First-principles data

- α-quartz SiO2 (P3221), vacancy of O next to a vacancy of Si: hybrid DFT (HSE06) magnetic moment (q = 0) 0 μB, magnetic moment (q = -1) 1 μB
- α-Al2O3 (R-3c), C on Al's site next to Ge on Al's site: hybrid DFT (HSE06) magnetic moment (q = +2) 0 μB, magnetic moment (q = +1) 1 μB, magnetic moment (q = 0) 0 μB
- β-Ga2O3 (C2/m), S on O's site next to a vacancy of O: hybrid DFT (HSE06) magnetic moment (q = +4) 0 μB, magnetic moment (q = +2) 0 μB, magnetic moment (q = 0) 0 μB
- silicon, H–Pd defect pair (H_i–Pd_Si): hybrid DFT (HSE06) (remark: another spin is within 0.1 eV) magnetic moment (q = -1) 0 μB
- c-indium oxide, Mo–C defect pair (MoIn–CO): hybrid DFT (HSE06) (remark: C_O–Mo_In(+6) has rearranged away from the named sites; C_O–Mo_In(+6) may not be converged; the host may rearrange around C_O–Mo_In(+6); a level of C_O–Mo_In may be missing) magnetic moment (q = +6) 1 μB
- ferroelectric orthorhombic hafnium oxide, vacancy–F defect pair (VHf–FO): hybrid DFT (HSE06) (remark: F_O–v_Hf(-5) may not be converged; F_O–v_Hf can rearrange into a lower defect) magnetic moment (q = -5) 0 μB
- 4H-silicon carbide (P63mc, #186), vacancy–F defect pair (VC–FC): hybrid DFT (HSE06) magnetic moment (q = +3) 0 μB, magnetic moment (q = +2) 1 μB, magnetic moment (q = +1) 0 μB, magnetic moment (q = 0) 1 μB, magnetic moment (q = -1) 0 μB
- HfZrO4 (Pc), Ta on Hf's site next to a vacancy of Hf, an ordered alloy: hybrid DFT (HSE06) (remark: the host may rearrange around Ta_Hf–v_Hf(+1)) magnetic moment (q = +1) 0 μB
- monoclinic ZrO2 (P21/c), Cl on O's site: hybrid DFT (HSE06) magnetic moment (q = +1) 0 μB, magnetic moment (q = 0) 1 μB, magnetic moment (q = -1) 0 μB
- zinc-blende Si0.5Ge0.5, vacancy–As defect pair (VSi–AsSi), ordered mixed crystal: hybrid DFT (HSE06) (remark: As_Si–v_Si(-2) can rearrange into a lower defect) magnetic moment (q = -2) 1 μB
- monoclinic IGZO (P2/m, #10), Zn–Mg defect pair (ZnGa–MgZn), ordered mixed crystal: hybrid DFT (HSE06) magnetic moment (q = 0) 1 μB, magnetic moment (q = -1) 0 μB
- wurtzite GaN (P63mc), interstitial F next to interstitial F: hybrid DFT (HSE06) (remark: the host may rearrange around F_i–F_i(+1)) magnetic moment (q = +1) 1 μB